DFT results

Formula & Space group & System & Method & Calculated bandgap [eV] \\
\hline
HgGeBi2 & I-42d & [110] axis strained by +1.6%, remaining dimensions unchanged & mBEEF & 0.0 \\